Calculations on TlMgCl₃ (space group Pnma) with r2SCAN+U, scaled to measurement yield a r²SCAN+U emission energy E_em of Mn²⁺ of 1.80 eV.
Calculations on CaMg₂F₆ (space group P3̄1m) (ion: Mn2+, site: Ca) with r2SCAN+U, scaled to measurement yield a r²SCAN+U emission energy E_em of Mn²⁺ of 2.42 eV.
Calculations on double perovskite Sr₂CaTeO₆ with r2SCAN+U, scaled to measurement yield a r²SCAN+U emission energy E_em of Mn²⁺ of 2.24 eV.
With r2SCAN+U, scaled to measurement, we obtain for spinel MgAl₂S₄ (ion: Mn2+) a r²SCAN+U emission energy E_em of Mn²⁺ of 2.16 eV.
With r2SCAN+U, scaled to measurement, we obtain for Pb₃ZnGe₃Si₂O₁₄ (space group P321) a r²SCAN+U emission energy E_em of Mn²⁺ of 1.59 eV.
With r2SCAN+U, scaled to measurement, we obtain for Mg₃(BO₃)F₃ (space group P6₃/m) a r²SCAN+U emission energy E_em of Mn²⁺ of 1.87 eV.
Calculations on gamma0-Li₂MgSiO₄ with r2SCAN+U, scaled to measurement yield a r²SCAN+U emission energy E_em of Mn²⁺ of 2.36 eV.
Calculations on ZnGeO₃ ilmenite with r2SCAN+U, scaled to measurement yield a r²SCAN+U emission energy E_em of Mn²⁺ of 1.90 eV.
With r2SCAN+U, scaled to measurement, we obtain for Sr₂MgGe₂O₇ (space group P4̄2₁m) a r²SCAN+U emission energy E_em of Mn²⁺ of 2.42 eV.
With r2SCAN+U, scaled to measurement, we obtain for ZnSnF₆ (space group Pn3̄) a r²SCAN+U emission energy E_em of Mn²⁺ of 2.23 eV.